ordered Ta0.5Nb0.5W in Pm was studied in DFT-HSE06, where its energy of formation equals -0.1 eV/atom.
KIrSe2 in P-3m1 was studied in DFT-r2SCAN, where its volume equals 23 Å³/atom.
MnTaRb2F6 in Fm-3m was studied in SCAN+rVV10, where its energy of formation equals -2.6 eV/atom.
Within r2SCAN+SOC, AlLu in Pm-3m (-1.6% strain applied along the [001] axis) is found to have a density of states within about 0.2 eV of the Fermi level of 0.365 states/eV per atom, a mean Fermi velocity of 6.848 10⁵ m/s, an energy relative to the unstrained cell of 0.643 meV/atom and a uniaxial stress, positive in tension of -0.607 GPa.
Within DFT-r2SCAN, MoTiSi4 in F222 is found to have an electron-phonon coupling constant λ of 0.261 and an electrons' mean free path at 300 K of 9.988 nm.
Within SCAN, Ag2Zn6B in Fm-3m is found to have a calculated band gap of 0.0 eV.
Within DSH, ordered Rb0.8K0.2H in R-3m ((0001)-plane biaxial strain: -3%, cell clamped out of plane) is found to have a calculated smallest direct gap of 5.825 eV.
Within DFT-PBEsol, Pb2Hf in Cmcm is found to have a lowest optical phonon at the zone centre (negative if imaginary) of 39.96 cm⁻¹.
PbSnGe2Si8 in P1 ((010)-plane biaxial strain: +2.4%, cell clamped out of plane) was studied in DFT-r2SCAN, where its calculated smallest direct gap equals 0.583 eV.
Within PET-OMAD-S (machine-learned potential), ZrHfCB in P4/mmm is found to have a volume of 13 Å³/atom.
InTi2S in R3m was studied in SevenNet-l3i5 (machine-learned potential), where its elastic constant C44 equals 29.05 GPa, its Poisson's ratio (Hill average) equals 0.334, its longitudinal speed of sound in a polycrystal equals 4.695 km/s, its transverse speed of sound in a polycrystal equals 2.347 km/s and its elastic Debye temperature equals 300.7 K.
Within BEEF-vdW, AuZn5 in P-62m is found to have a lowest optical phonon at the zone centre (negative if imaginary) of 62.60 cm⁻¹.
Within DFT-PBEsol, SrKCO3F in P-6m2 is found to have a shear modulus (Hill average) of 22.75 GPa, a Young's modulus (Hill average) of 59.08 GPa, an elastic constant C11 of 86.94 GPa, an elastic constant C12 of 41.66 GPa and an elastic constant C13 of 18.68 GPa.
BaSnBiTaO6 in Cm was studied in DFT-r2SCAN (remark: without LO-TO splitting), where its top optical phonon equals 780 cm-1.
Within DFT-HSE06, BiNiLa in F-43m ([001]–[110] shear strain: +1.2%) is found to have a calculated smallest direct gap of 1.351 eV, an energy relative to the unstrained cell of 0.341 meV/atom and a shear stress of 0.367 GPa.
ordered Mg0.75Zn0.25O in Pmmm (+2.4% biaxial strain parallel to (001)) was studied in DFT-r2SCAN, where its energy relative to the unstrained cell equals 12.15 meV/atom and its mean in-plane stress, positive in tension equals 8.637 GPa.
Within PBEsol+DMFT, InNiAu in F-43m (lattice fixed to that of AuAgIn) is found to have a largest lasting moment of a d shell in the paramagnet of 0.593 μB, a largest instantaneous moment of a d shell of 1.021 μB and a mass enhancement of the quasiparticles of 2.892.
Within DFT-PBEsol, Al4NP3 in Amm2 (remark: without LO-TO splitting) is found to have a top optical phonon of 556 cm-1.
Within mBJ, In2S2Se in Imm2 is found to have a mean electron mass of 0.27 m_e.
Within DFT-r2SCAN, B2Al4P5As in P3m1 (-0.75% biaxial strain parallel to (0001)) is found to have an energy relative to the unstrained cell of 1.282 meV/atom and a mean in-plane stress, positive in tension of -1.543 GPa.
Ge5SSeTe3 in Cm was studied in r2SCAN-L, where its calculated smallest direct gap equals 0.955 eV.
Within HSE12, WK2O4 in I-42m is found to have a calculated smallest direct gap of 6.454 eV, a shear modulus (Hill average) of 4.40 GPa, a Young's modulus (Hill average) of 12.24 GPa, an elastic constant C11 of 28.25 GPa, an elastic constant C12 of 16.46 GPa and an elastic constant C13 of 15.49 GPa.
Within DFT-r2SCAN, Ga3BAsBi3 in Cm is found to have a density of 7.239 g/cm³, a mean distance to the nearest neighbour of 2.372 Å, a lattice constant a of 8.426 Å, a lattice constant b of 8.484 Å, a lattice constant c of 7.220 Å and a β of the conventional cell of 125.0 °.
AuGeAs in P3m1 was studied in r2SCAN+rVV10, where its density of states within about 0.2 eV of the Fermi level equals 0.421 states/eV per atom and its mean Fermi velocity equals 10.41 10⁵ m/s.
ScLaO2S in P4mm was studied in PET-OMat-S (machine-learned potential), where its volume equals 19 Å³/atom.
Zn2Mg2STe3 in Pmm2 (+1% strain applied along the [100] axis) was studied in DFT-r2SCAN (remark: without LO-TO splitting), where its top optical phonon equals 339 cm-1.
Zr3SSe5 in P3m1 was studied in GFN1-xTB (tight binding) (remark: doubtful: it relaxed to a cell whose proportions differ from the given one's by over 8%; without LO-TO splitting), where its top optical phonon equals 254 cm-1.
Cd5Rb in P6/mmm was studied in PET-MAD-S 1.6 (machine-learned potential), where its energy of formation equals -0.1 eV/atom.
Within DFT-r2SCAN, NiAs-type ScTe in P63/mmc (-2% uniaxial strain along [1-100]) (remark: doubtful) is found to have an energy relative to the unstrained cell of 2.062 meV/atom.
VPd7 in I4/mmm was studied in optB88-vdW, where its density of states within about 0.2 eV of the Fermi level equals 1.013 states/eV per atom.
Within DFT-HSE06, Ga2MgSi2 in I4/mmm is found to have a density of states within about 0.2 eV of the Fermi level of 0.310 states/eV per atom.
MgNaRbSe2 in I-4m2 was studied in PET-OMat-S (machine-learned potential), where its volume equals 30 Å³/atom.